DFT results

melt-quenched amorphous Si<sub>40</sub>N<sub>40</sub>O<sub>20</sub> (at.%), electrons trapped by the film itself | HSE06 (remark: this method missed its lab check in oxides; a learned potential made the glass; often inside a band) | standard deviation of the vertical -1 → -2 trap level above the valence band edge, taken over sites: 0.49 eV
amorphous Al2O3, Y on Al's site | HSE06 (remark: this method missed its lab check; a learned potential made the glass) | standard deviation of the vertical +1 → 0 trap level above the valence band edge, taken over sites: 0.86 eV
melt-quenched amorphous Sc<sub>40</sub>O<sub>60</sub> (at.%), electrons trapped by the film itself | HSE06 (remark: this method missed its lab check; a learned potential made the glass) | standard deviation of the vertical -1 → 0 trap level above the valence band edge, taken over sites: 0.22 eV | standard deviation of the vertical -2 → -1 trap level above the valence band edge, taken over sites: 0.28 eV
a-InGaZnO4, Cd_Zn | HSE06 (remark: this method missed its lab check; a learned potential made the glass) | standard deviation of the vertical +1 → 0 trap level above the valence band edge, taken over sites: 0.06 eV
melt-quenched amorphous Nb<sub>28.57</sub>O<sub>71.43</sub> (at.%), Ga<sub>Nb</sub> | HSE06 (remark: this method missed its lab check; a learned potential made the glass) | standard deviation of the vertical -1 → -2 trap level above the valence band edge, taken over sites: 0.28 eV
amorphous Si4O5N2, Bi on Si's site | HSE06 (remark: this method missed its lab check in oxides; a learned potential made the glass; HSE06 spreads holes too much in silica; only 2 of 6 sites gave a value) | standard deviation of the vertical 0 → +1 trap level above the valence band edge, taken over sites: 0.36 eV | standard deviation of the vertical -1 → 0 trap level above the valence band edge, taken over sites: 0.52 eV
melt-quenched amorphous Zr<sub>33.33</sub>O<sub>66.67</sub> (at.%), Sb<sub>Zr</sub> | HSE06 (remark: this method missed its lab check; a learned potential made the glass) | standard deviation of the vertical 0 → +1 trap level above the valence band edge, taken over sites: 0.56 eV | standard deviation of the vertical 0 → -1 trap level above the valence band edge, taken over sites: 0.42 eV | standard deviation of the vertical -1 → 0 trap level above the valence band edge, taken over sites: 0.39 eV
amorphous La2O3, C on O's site | HSE06 (remark: this method missed its lab check; a learned potential made the glass) | standard deviation of the vertical +2 → +1 trap level above the valence band edge, taken over sites: 0.09 eV | standard deviation of the vertical +1 → +2 trap level above the valence band edge, taken over sites: 0.09 eV | standard deviation of the vertical +1 → 0 trap level above the valence band edge, taken over sites: 0.26 eV | standard deviation of the vertical 0 → +1 trap level above the valence band edge, taken over sites: 0.24 eV | standard deviation of the vertical -1 → 0 trap level above the valence band edge, taken over sites: 0.27 eV | standard deviation of the vertical -1 → -2 trap level above the valence band edge, taken over sites: 0.20 eV
melt-quenched amorphous Te<sub>33.33</sub>O<sub>66.67</sub> (at.%), F<sub>O</sub> | HSE06 (remark: this method missed its lab check; a learned potential made the glass) | standard deviation of the vertical 0 → +1 trap level above the valence band edge, taken over sites: 0.40 eV | standard deviation of the vertical 0 → -1 trap level above the valence band edge, taken over sites: 0.38 eV
melt-quenched amorphous Y<sub>40</sub>O<sub>60</sub> (at.%), As<sub>Y</sub> | HSE06 (remark: this method missed its lab check; a learned potential made the glass; often inside a band) | standard deviation of the vertical 0 → +1 trap level above the valence band edge, taken over sites: 0.05 eV
melt-quenched amorphous Al<sub>50</sub>N<sub>50</sub> (at.%), Al<sub>i</sub> | HSE06 (remark: this method missed its lab check in oxides; a learned potential made the glass) | standard deviation of the vertical +2 → +3 trap level above the valence band edge, taken over sites: 0.90 eV
amorphous Ga2O3, interstitial H | HSE06 (remark: this method missed its lab check; a learned potential made the glass) | standard deviation of the vertical -1 → 0 trap level above the valence band edge, taken over sites: 0.38 eV
melt-quenched amorphous N<sub>57.14</sub>Si<sub>42.86</sub>, Pd<sub>Si</sub> | HSE06 (remark: this method missed its lab check in oxides; a learned potential made the glass) | standard deviation of the vertical 0 → -1 trap level above the valence band edge, taken over sites: 0.82 eV | standard deviation of the vertical -1 → 0 trap level above the valence band edge, taken over sites: 0.21 eV | standard deviation of the vertical -1 → -2 trap level above the valence band edge, taken over sites: 0.61 eV | standard deviation of the vertical -2 → -1 trap level above the valence band edge, taken over sites: 0.63 eV | standard deviation of the vertical -3 → -2 trap level above the valence band edge, taken over sites: 0.36 eV
melt-quenched amorphous Al<sub>28.57</sub>Mg<sub>14.29</sub>O<sub>57.14</sub> (at.%), Ti<sub>Mg</sub> | HSE06 (remark: this method missed its lab check; a learned potential made the glass; only 2 of 6 sites gave a value) | standard deviation of the vertical +1 → 0 trap level above the valence band edge, taken over sites: 0.04 eV
melt-quenched amorphous Si<sub>33.33</sub>O<sub>66.67</sub> (at.%), Br<sub>i</sub> | HSE06 (remark: this method missed its lab check; a learned potential made the glass; HSE06 spreads holes too much in silica) | standard deviation of the vertical +1 → 0 trap level above the valence band edge, taken over sites: 0.92 eV | standard deviation of the vertical 0 → -1 trap level above the valence band edge, taken over sites: 0.10 eV | standard deviation of the vertical -1 → 0 trap level above the valence band edge, taken over sites: 0.54 eV
melt-quenched amorphous Hf<sub>33.33</sub>O<sub>66.67</sub> (at.%), P<sub>O</sub> | HSE06 (remark: this method missed its lab check; a learned potential made the glass) | standard deviation of the vertical 0 → +1 trap level above the valence band edge, taken over sites: 0.84 eV | standard deviation of the vertical 0 → -1 trap level above the valence band edge, taken over sites: 0.60 eV | standard deviation of the vertical -1 → 0 trap level above the valence band edge, taken over sites: 0.31 eV